Computed values

When tetragonal BaSrBiInO6 (space group No. 134) is calculated with r2SCAN meta-GGA, the per-atom electron population of the occupied Ba(5p) states is 5.9, the barycentre of the filled part of the Ba 5p band referenced to the valence band edge E_v is -10.31 eV, the per-atom electron population of the occupied Bi(6s) states is 1.0, the barycentre of the filled part of the Bi 6s band referenced to the valence band edge E_v is -8.48 eV, the per-atom electron population of the occupied Bi(6p) states is 1.1 and the barycentre of the filled part of the Bi 6p band referenced to the valence band edge E_v is -3.75 eV.

When Ca4La2As3O2 (space group I4/mmm) is calculated with r2SCAN meta-GGA, the average Bader charge of Ca is 1.43 e, the average Bader charge of La is 1.62 e, the average Bader charge of As is -2.01 e and the average Bader charge of O is -1.48 e.

We ran r2SCAN+rVV10 on orthorhombic Ba2Bi (space group No. 62) and found that its average Bader charge of Ba is 0.94 e and its average Bader charge of Bi is -1.88 e.

We ran r2SCAN+rVV10 on triclinic C18H28N2Si2 (space group No. 2) and found that its atomic volume is 9.0 Å3/atom.

When hexagonal SrPt3Ge2 (space group No. 191) is calculated with r2SCAN meta-GGA, the Re(ε) at 633 nm is -7.8 and the imaginary part of the relative permittivity at 633 nm is 13.

We ran r2SCAN meta-GGA on tetragonal Y2Ir4CuSi3 (space group No. 115) and found that its shear modulus μ is 54.1 GPa, its Young's modulus (Y) is 148 GPa, its Poisson's ratio ν is 0.37, its crystal density is 11 g/cm3, its B is 189 GPa and its elastic anisotropy (universal index) is 0.27.

When Rb3Tl3PuBr8 (space group R-3m) is calculated with r2SCAN+U, the opposite-spin valence band edge below the VBM is 3.69 eV and the energy separation between the spin-up and spin-down conduction band minima is 0.01 eV.

When Sr3In2Ge (space group Cmcm) is calculated with r2SCAN meta-GGA, the per-atom electron population of the occupied Ge(4p) states is 3.7 and the centroid of the occupied Ge 4p PDOS (E_F = 0) is -1.49 eV.

We ran r2SCAN meta-GGA on orthorhombic FeRhPt2 (space group No. 65) and found that its Re(ε) at 633 nm is -17 and its imaginary part of the relative permittivity at 633 nm is 31.

When triclinic BiCuMo2O8 (space group No. 1) is calculated with r2SCAN+SOC, the r2SCAN band gap with spin-orbit coupling is 0.88 eV.

When orthorhombic C4H4Mo2N2O6 (space group No. 61) is calculated with r2SCAN+rVV10, the modulus of the nitrogen nuclear quadrupole coupling e²Qq/h is 4.10 MHz and the maximum nitrogen nuclear quadrupole resonance (NQR) frequency is 3.52 MHz.

When TaNiRuZn (space group I-4m2) is calculated with r2SCAN meta-GGA, the nearest-neighbour bond length d(Ni–Zn) is 2.63 Å, the nearest-neighbour bond length d(Ta–Ni) is 2.63 Å and the nearest-neighbour bond length d(Ta–Ru) is 2.63 Å.

When tetragonal Mg5Cu3 (space group No. 123) is calculated with r2SCAN meta-GGA, the average Bader charge of Mg is 1.34 e and the average Bader charge of Cu is -2.24 e.

We ran r2SCAN+rVV10 shifted to the HSE06 gap on C12H14BiBr5N2 (space group P21/c) and found that its n(589 nm) at 24° from c is 1.96, its refractive index at 589 nm for light polarized along b is 2.22 and its index of refraction at 12° to the a-axis for a wavelength of 589 nm is 2.34.

We ran r2SCAN+rVV10 on Cs2UO2Se2 (space group C2/m) and found that its average Bader volume per Cs atom is 37.2 Å3, its average Bader volume per U atom is 17.3 Å3, its average Bader volume per O atom is 16.8 Å3 and its average Bader volume per Se atom is 39.2 Å3.

We ran r2SCAN meta-GGA on tetragonal CaY2In2 (space group No. 127) and found that its maximum ρλ over the transport axes is 55.8 ×10⁻¹⁶ Ω m² and its transport spin polarization is -4 %.

We ran r2SCAN meta-GGA on tetragonal Pd4CuAg (space group No. 123) and found that its K_0 is 165 GPa.

We ran r2SCAN meta-GGA on tetragonal PuTc2Ge2C (space group No. 123) and found that its interband contribution to ε_2 at 3 eV is 15 and its interband contribution to ε_2 at 5 eV is 13.

We ran r2SCAN meta-GGA on TlSr2Al2F11 (space group I4/mmm) and found that its per-atom electron population of the occupied Tl(6s) states is 1.9, its barycentre of the filled part of the Tl 6s band referenced to the valence band edge E_v is -0.94 eV, its per-atom electron population of the occupied Tl(6p) states is 0.3, its barycentre of the filled part of the Tl 6p band referenced to the valence band edge E_v is -2.93 eV, its per-atom electron population of the occupied Al(3p) states is 0.5 and its barycentre of the filled part of the Al 3p band referenced to the valence band edge E_v is -3.93 eV.

We ran r2SCAN+rVV10 on SrCa2Te3 (space group P-3m1) and found that its pressure derivative of the band gap is -67.9 meV/GPa, its calculated dE_g/d ln V is 2.71 eV, its calculated direct band gap deformation potential ∂E_g,dir/∂ln V is 1.46 eV and its B is 39.9 GPa.

When cubic BaRhSb (space group No. 198) is calculated with r2SCAN+rVV10, the barium 5d density of states at the Fermi energy per eV per barium atom is 0.16, the rhodium 4d density of states at the Fermi energy per eV per rhodium atom is 0.27, the antimony 5s density of states at the Fermi energy per eV per antimony atom is 0.012 and the antimony 5p density of states at the Fermi energy per eV per antimony atom is 0.23.

We ran r2SCAN+rVV10 on orthorhombic Sr3GeS4 (space group No. 25) and found that its electron effective mass m* is 0.69 mₑ.

We ran r2SCAN meta-GGA on MnAu12Al6 (space group R-3) and found that its modulus of the aluminum nuclear quadrupole coupling e²Qq/h is 4.09 MHz and its maximum aluminum nuclear quadrupole resonance (NQR) frequency is 1.15 MHz.

We ran r2SCAN+U on trigonal K3CeSb2O6 (space group No. 164) and found that its absolute value of the spin moment μ_S at the Ce site (SOC included) is 0.93 Bohr magnetons and its total spin moment M_spin with spin–orbit coupling (SOC) is 0.99 μB per formula unit.